Computed values

CaLaNi₂Ga₄ in Amm2, No. 38 by r2SCAN → unscreened free-carrier plasma energy ħω_p 3.84 eV, minimum principal-axis bare plasma energy ħω_p,min 3.29 eV, lowest plasmon energy 13.43 eV, −ε1/ε2 at 633 nm 0.13, solar-weighted absorptance of an optically thick sample 42 %, daylight transmission at 10 nm thickness 30 %
Mg₈Rh₂Zn in C2/m, No. 12 by r2SCAN → unscreened free-carrier plasma energy ħω_p 4.67 eV, minimum principal-axis bare plasma energy ħω_p,min 3.96 eV, lowest plasmon energy 12.40 eV, −ε1/ε2 at 633 nm 0.40, solar-weighted absorptance of an optically thick sample 31 %, daylight transmission at 10 nm thickness 21 %